We ran r2SCAN+rVV10 on the band of the Hf-N stretch of N bonded to two C and Hf (mixed with the rock of CH3 bonded to N; symmetric N-C stretch of CH3 bonded to N; one mode per cell) at the reacting site after the step O-H* + HfCp(NMe2)3 → O-Hf(NMe2)3* + CpH on α-cristobalite SiO2(101) with 4.9 single silanols per nm² (1.6 nm² cell) (remark: the product may have lower forms) and found that its mean length of the stretching bonds is 2.023 Å, its Cartesian force constant between the bond's two atoms (along the bond) is 18.2 eV/Å² and its share of the named motion in the band is 44 %. When the band of the Si-N stretch of NH2 bonded to Si (4 modes per cell) on Si(100)-(2×1), with one NH2 and one H on each dimer, and every NH2 on the same side of the row (1.2 nm² cell) is calculated with r2SCAN+rVV10, the mean length of the stretching bonds is 1.744 Å and the Cartesian force constant between the bond's two atoms (along the bond) is 19.9 eV/Å². When the band of the O-H stretch of OH bonded to Mo (one mode per cell) at the reacting site after the step O-MoCl4* + H2O → O-MoCl3(OH)* + HCl (earlier: MoCl5 binds at O-H and loses Cl as HCl) on OH-terminated α-Al<sub>2</sub>O<sub>3</sub>(0001) with 15.3 bridging OH nm⁻² (cell area 1.4 nm²) is calculated with r2SCAN+rVV10 (remark: the product may have lower forms), the mean length of the stretching bonds is 0.968 Å and the Cartesian force constant between the bond's two atoms (along the bond) is 46.6 eV/Å². When the band of the N-C stretch of CH2 bonded to C and N (mixed with the rock of CH3 bonded to C; the 2nd highest in wavenumber of 4 such; one mode per cell) at the reacting site after the step Hf(NEtMe)4 → Hf(NEtMe)3* + NEtMe* on bare β-Si3N4(0001) (1.5 nm² cell) is calculated with PBEsol (remark: the product may have lower forms), the mean length of the stretching bonds is 1.499 Å. We ran r2SCAN+rVV10 on the band of the O-C stretch of CH3 bonded to O (one mode per cell) at the reacting site after the step MeOH → OMe* + H* (MeOH dissociates at a bond to H) on Ru(0001) surface with a (2×2) overlayer of O in hcp hollows at 0.25 ML coverage (cell area 1.0 nm²) (remark: the product may have lower forms) and found that its mean length of the stretching bonds is 1.429 Å and its Cartesian force constant between the bond's two atoms (along the bond) is 17.5 eV/Å². When the band of the C-H stretch of CH3 bonded to Al and Hf (the higher in wavenumber of 2 such; one mode per cell) at the reacting site after the step O-H* + AlMe3 → O-AlMe2* + CH4 on hydroxylated (-111) surface of monoclinic HfO<sub>2</sub> with 2.3 terminal OH/nm² and 2.3 bridging OH/nm² (cell area 1.3 nm²) is calculated with r2SCAN+rVV10 (remark: the product may have lower forms), the mean length of the stretching bonds is 1.101 Å and the Cartesian force constant between the bond's two atoms (along the bond) is 28.9 eV/Å². We ran r2SCAN+rVV10 on the band of the symmetric Mo-Cl stretch of Cl bonded to three Mo (mixed with the symmetric W-Cl stretch of Cl bonded to Mo and W; one mode per cell) at the reacting site after the step WCl5 → WCl4* + Cl* on pristine Mo(110) (cell area 1.1 nm²) (remark: the product may have lower forms) and found that its mean length of the stretching bonds is 2.493 Å, its Cartesian force constant between the bond's two atoms (along the bond) is 5.4 eV/Å² and its share of the named motion in the band is 69 %. We ran rev-vdW-DF2 on the band of the C-C stretch of CH3 bonded to C (mixed with the N-C stretch of CH2 bonded to C and N; the lower in wavenumber of 2 such; 2 modes per cell) at the reacting site after the step Si-H* + Hf(NEtMe)4 → Si-Hf(NEtMe)3* + HNEtMe on Si<sub>0.5</sub>Ge<sub>0.5</sub>(100)-(2×1):H (one H bonded to each dimer atom) (cell area 1.2 nm²) (remark: one random arrangement of the alloy; the product may have lower forms) and found that its mean length of the stretching bonds is 1.531 Å.